| compound | system | theory | remark | transition-state energy relative to that on the clean surface, both referenced to the gas phase [eV] |
|---|---|---|---|---|
| H loss from adsorbed N2H4 to give NH2NH* and H* on Mo(110) after preadsorption of 1.7 C5H5 per nm² | 1.75 nm² surface supercell | optB88-vdW//rev-vdW-DF2 | the same calculation in rev-vdW-DF2 missed its lab check on clean surfaces' barriers; the clean surface's cell may differ in width | 0.19 |